DFT results

lone tantalum adatom on monolayer WS₂ | r2SCAN+rVV10 | shortest distance to an S atom at the transition state of the lowest-barrier hop: 2.50 Å | elevation above the unadsorbed surface's outermost atom at the activated state of the easiest hop: 1.80 Å | q_Bader(TS), lowest-barrier hop: 0.73 e | absolute Hirshfeld spin moment of the adatom at the saddle point of the easiest hop: 3.40 μ_B